First-principles data

With r2SCAN+rVV10, we obtain for Pb6C5Ge (P3m1) a density of states within about 0.4 eV of the Fermi energy of 0.233 states/eV per atom. With r2SCAN+D4, we obtain for Ga2NAs (Cm) (under biaxial strain of -0.5% in the (001) plane) a density of states within about 0.4 eV of the Fermi energy of 0.056 states/eV per atom.